According to HSE06 ΔSCF on r2SCAN+rVV10 geometries, a surface O atom (bonded to 3 Hf, and to Hf of the adsorbate; 1.4 Å below the adsorbate-free surface's top heavy atom) beside the adsorbed product of the step O-H* + O-Hf(NEt2)3* → (O)2Hf(NEt2)2* + HNEt2 (earlier: Hf(NEt2)4 binds at O-H and loses NEt2 as HNEt2) on hydroxylated monoclinic HfO2(-111) surface (2.3 terminal OH/nm², 2.3 bridging OH/nm²) (surface coverage 0.76 nm⁻²) (remark: its lab check passed, but had no case like this; the product may have lower forms) has an EB(O 1s) (adsorbate-free surface E_vac = 0, calibrated to one experimental line) of 534.74 eV and an O 1s relative binding energy (substrate line set to zero) of -0.45 eV.

At the r2SCAN ΔSCF on r2SCAN+rVV10 geometries level, an O atom (in C5O5W; bonded to C, and to Ru of the surface; O-C 1.25 Å, O-surface Ru 2.16 Å) of reacted W(CO)6 (split into C5O5W (on Ru) and CO (on Ru)) on pristine ruthenium (0001) substrate (surface coverage 0.99 nm⁻²) (remark: its lab check passed, but had no case like this; other products may be lower) shows a BE(O 1s) relative to the Fermi edge with single-line experimental calibration of 530.61 eV.

According to RPBE ΔSCF on r2SCAN+rVV10 geometries, a surface O atom (bonded to 3 Mo; level with the surface's top heavy atom; one of 8 alike) of Mo(110) slab with a p(2×1) array of O adatoms in threefold-coordinated hollows (½ monolayer) has a BE(O 1s) relative to the Fermi edge with single-line experimental calibration of 530.19 eV.

At the HSE06 ΔSCF on r2SCAN+rVV10 geometries level, a surface O atom (bonded to Si, and to Hf of the adsorbate; 0.4 Å below the adsorbate-free surface's top heavy atom) beside the adsorbed product of the step O-H* + Hf(NEtMe)4 → O-Hf(NEtMe)3* + HNEtMe on amorphous SiO2 with 4.1 OH per nm² (coverage 0.69 per nm²) (remark: its lab check passed, but had no case like this; one small patch, and a learned potential made the glass; the surface is metastable, as it has a lower form; the product may have lower forms) shows an EB(O 1s) (adsorbate-free surface E_vac = 0, calibrated to one experimental line) of 536.73 eV and an O 1s relative binding energy (substrate line set to zero) of -1.44 eV.

At the LAK ΔSCF on r2SCAN geometries level, an O atom (bonded to 1 Ti at 1.77 Å and 1 Hf at 1.93 Å with an angle of 145°; 2.9 Å from the defect's centre; 1.8 Å into the monoclinic HfO2(010) from the electrode's outer plane) at Al on Hf's site (3.3 Å into the monoclinic HfO2(010) from the electrode's outer plane) in a stack of monoclinic HfO2(010) sandwiched between TiN(001) electrodes with an excess of 3.7 O atoms/nm² (remark: atoms' shifts narrowly missed their lab check; one small model of the interface; the oxide's binding energies are probably too high) shows an O 1s XPS peak position in binding energy (EF = 0, calibrated to one measured peak) of 529.70 eV.

At the RPBE ΔSCF on r2SCAN+rVV10 geometries level, an O atom (bonded to C and In) of gaseous isopropoxodimethylindium (InMe2(OiPr)) (molecule in isolation) (remark: its lab check passed, but lacked some of these elements) shows an O 1s binding energy (referenced to the vacuum level, calibrated to one measured line) of 535.69 eV and an O 1s BE shift from O with 2 bonded H neighbors in H2O vapor of -4.21 eV.

According to r2SCAN ΔSCF on r2SCAN+rVV10 geometries, an O atom (bonded to Mo, and to Al and 2 Ru of the surface) of intact adsorbed MoOCl4 on bare RuAl(110) (coverage 1.00 per nm²) (remark: its lab check passed, but had no case like this; at best metastable, as a reacted form is lower) has a BE(O 1s) relative to the Fermi edge with single-line experimental calibration of 531.12 eV.

At the r2SCAN ΔSCF on r2SCAN+rVV10 geometries level, an O atom (in CH3O; bonded to C, and to 3 Cu of the surface) of reacted Ge(OMe)4 (split into C3H9GeO3 (on Cu) and CH3O (on Cu)) on bare Cu(111) (coverage 1.14 per nm²) (remark: its lab check passed, but had no case like this; other products may be lower) shows a BE(O 1s) relative to the Fermi edge with single-line experimental calibration of 530.91 eV.